First-principles data

When Pd solute in molybdenum monophosphide [#187] (rich limits set by the pure elements or spontaneous vacancies, ignoring other compounds) is calculated with optB86b-vdW on r²SCAN geometries (remark: the same calculation in r2SCAN missed its lab check), the equilibrium activation energy of diffusion by P vacancies, from its most stable site (Mo-rich) is 3.46 eV and the equilibrium activation energy of diffusion by P vacancies, from its most stable site (P-rich) is 7.57 eV.